Computed values

Q: What does DFT (r2SCAN) give for B4 Be1 Co2 Ni2 (Immm)?
A: The volumetric mass density is 6.53 g/cc, the E_hull (compound itself excluded from the hull) is 65 meV per atom, the cohesive energy Ec is 5.48 eV/atom and the density of states at the Fermi level is 0.45 per eV per atom.

Task: estimate the DFT (r2SCAN) result for As2 Ge1 Lu3 Ru3 (P6̄2m).
Answer: volumetric mass density 11.21 g/cc, E_hull (compound itself excluded from the hull) -4 meV per atom, cohesive energy Ec 5.63 eV/atom and density of states at the Fermi level 0.24 per eV per atom